{"formula": "clean surface of amorphous HfO2", "case": "etch step (*F)3(*O)2(*OH)HfF → the surface without it + HfF4(g) (HfF4 leaving; once the site has reacted with 4 HF), surface area of 1.19 nm² per cell", "xc": "r²SCAN+rVV10", "remark": "not checked against measurements; one patch of a glass that a learned potential made", "E_rxn to the isolated products [eV]": 4.04}